Simulation summary

At the r²SCAN+rVV10//rev-vdW-DF2 level, the reaction 4 RhAl(s) + RhH(PF3)4(g) → 4 AlF3(s) + 2 Rh2P(s) + RhP2(s) + 1/2 H2(g) (remark: this method missed its lab check, putting depositions too far uphill) shows an electronic reaction energy of -18.99 eV, a reaction free energy with each gas at 1 bar (200 °C) of -17.49 eV, a reaction free energy with each gas at 1 bar (300 °C) of -17.17 eV and a reaction free energy with each gas at 1 bar (400 °C) of -16.87 eV.
At the r²SCAN level, Ru diffusion via vacancies in hcp elemental ruthenium in P6_3/mmc, No. 194 (path: a nearest-neighbour hop in the basal plane) (remark: the same calculation in PBEsol missed its lab check) shows a migration volume (positive if pressure raises the barrier) of 2.9 Å³, a slope of the migration barrier with tensile biaxial strain in the (001) plane of -81 meV/%, a slope of the migration barrier with tensile strain under uniaxial stress along [100] (minimum over orientations) of -57 meV/% and a slope of the migration barrier with tensile strain under uniaxial stress along [100] (maximum over orientations) of 25 meV/%.
According to PBEsol (partly with r²SCAN force constants) + T-matrix and Boltzmann transport, F in an interstitial position in IGZO (ZnInGaO4) in R3m, No. 160 (ordered structure, charge state -1, phonon-carrier scattering neglected, directionally averaged) (remark: the same calculation in r2SCAN missed its lab check on dopants that give free carriers; the defect's scattering is probably a little low; the real, disordered material conducts heat much less well) has a lattice thermal conductivity at 300 K (1e17 defects/cm³) of 23.2 W/(m K), a lattice thermal conductivity at 300 K (1e18 defects/cm³) of 23.2 W/(m K), a lattice thermal conductivity at 300 K (1e19 defects/cm³) of 22.8 W/(m K), a lattice thermal conductivity at 300 K (1e20 defects/cm³) of 19.9 W/(m K) and a lattice thermal conductivity at 300 K (1e21 defects/cm³) of 12.3 W/(m K).
At the r²SCAN with HSE06 band edges level, a Na substitutional on Zr in ordered Hf0.5Zr0.5O2 in P2_1, No. 4 (ordered alloy, under the most favorable growth conditions for the defect, Δμ_Na = -2.29 eV and Δμ_Zr = -9.04 eV relative to the elemental phases) (remark: not checked against measurements) shows a formation energy with Fermi level at valence band top (charge 0) of 4.91 eV, a formation energy with Fermi level at valence band top (charge -1) of 6.00 eV, a formation energy with Fermi level at valence band top (charge -3) of 8.71 eV and a formation energy with Fermi level in mid gap of 0.15 eV.
According to harmonic transition-state theory on optB88-vdW//rev-vdW-DF2, the reaction Ru(acac)2(CO)2* → Ru(acac)2(CO)* + CO* on Al-terminated RuAl(100) (acac: acetylacetonate) (remark: the same calculation in rev-vdW-DF2 missed its lab check on barriers; the barrier may be far too high, as the path may not begin at the reactant's lowest pose) has a log10 of the forward rate constant in s⁻¹ (200 °C) of -4.7, a log10 of the forward rate constant in s⁻¹ (300 °C) of -1.4, a log10 of the forward rate constant in s⁻¹ (400 °C) of 0.9, a log10 of the backward rate constant in s⁻¹ (300 °C, per site at unit coverages) of -13.2 and a log10 of the reaction probability per collision from the gas (300 °C) of 0.0.
At the r²SCAN+rVV10 level, a shorted capacitor of polar (Pca21) Hf0.5Zr0.5O2 (111) between Ru(0001) electrodes (6 cation planes thick, ordered alloy, hcp Ru strained to fit the film, abrupt single-domain model, polarization counted from cubic fluorite, polarized from bottom to top, with one added O atom just under cation plane 2 from the bottom (by its place in the cubic fluorite), one per 45 Å², neutral cell, planes counted from the interface that the polarization points away from) (remark: not checked against measurements; the defect is spread over several sites) shows a density of states at the Fermi level in cation plane 1 of 0.018 per eV per cation, a density of states at the Fermi level in cation plane 2 of 0.00096 per eV per cation, a density of states at the Fermi level in cation plane 3 of 6e-05 per eV per cation, a density of states at the Fermi level in cation plane 4 of 0.00028 per eV per cation, a density of states at the Fermi level in cation plane 5 of 0.0054 per eV per cation and a density of states at the Fermi level in cation plane 6 of 0.11 per eV per cation.
At the HISS level, the C self-interstitial in 4H-carborundum (net magnetization 1 μB (q = -1), 0 μB (q = -2)) shows a mass-weighted displacement ΔQ between the charge states (-1/-2) of 1.16 amu^½ Å and a largest displacement of an atom between the charge states (-1/-2) of 0.14 Å.
According to LC-ωPBE-D3(BJ)/SMD//B3LYP-D4, splitting of Si(OH)F2–CH3 (a cluster mimicking low-k organosilica) at the Si–C bond by HF2⁻ under aqueous conditions (with 3 extra explicit water molecules and 1 M etchant, via an associative route) (remark: this method missed its lab check) has a Gibbs energy of the reactant complex relative to the separated reactants (25 °C) of 23.5 kJ/mol, a Gibbs energy of the first transition state relative to the separated reactants (Si-F forms, 25 °C) of 39.9 kJ/mol, a Gibbs energy of the first intermediate relative to the separated reactants (adduct, 25 °C) of 22.4 kJ/mol, a Gibbs energy of the second transition state relative to the separated reactants (Si-F forms and H transfer, 25 °C) of 82.2 kJ/mol, a Gibbs energy of the second intermediate relative to the separated reactants (adduct, 25 °C) of 77.5 kJ/mol and a Gibbs energy of the third transition state relative to the separated reactants (3 H transfers, 25 °C) of 81.2 kJ/mol.
At the CCSD(T)//ωB97X-D3(BJ) level, gas-phase AlH(NH2)2 fragmentation yielding AlH(NH2) and NH2 (remark: not checked against measurements) shows a bond dissociation energy at 0 K of 4.61 eV.
According to ωB97M-V/SMD//B3LYP-D4, the aqueous cleavage of the Ge-O bond of GeH(GeH3)2-OH (a cluster model of germanium) by HF (3 further explicit waters, etchant at 1 mol/L, associative path) (remark: this method missed its lab check) has a Gibbs energy barrier at 25 °C (largest rise from the reactants or any minimum reached first) of 65.6 kJ/mol, a log10 of the Eyring rate per bond in s⁻¹ (25 °C, 1 mol/L of etchant) of 1.3 and a log10 of the second-order Eyring rate constant per bond in L mol⁻¹ s⁻¹ (25 °C, dilute limit) of 1.3.
At the harmonic transition-state theory on r²SCAN+rVV10//rev-vdW-DF2 level, the reaction SiCl2CH2CHCH2* → CH2CHCH2* + SiCl2* on Si-terminated PtSi(011) (axes b < a < c) (remark: the same calculation in rev-vdW-DF2 missed its lab check on barriers) shows a log10 of the forward rate constant in s⁻¹ (200 °C) of 0.1, a log10 of the forward rate constant in s⁻¹ (300 °C) of 2.7, a log10 of the forward rate constant in s⁻¹ (400 °C) of 4.4 and a log10 of the backward rate constant in s⁻¹ (300 °C, per site at unit coverages) of 4.6.
According to LDA, cation–anion codoped Pca2₁ ZrO2 (La on 3.12% of cation sites, F on 1.56% of anion sites) (zero stress, single Zr31LaO63F SQS, homogeneous polarization switching via Pbcm, O ions crossing the cation planes) (remark: the same calculation in r2SCAN+rVV10 missed its lab check; real films switch at far lower fields) has an intrinsic coercive field from the path's steepest slope (forward) of 14.1 MV/cm and an intrinsic coercive field from the path's steepest slope (backward) of 14.1 MV/cm.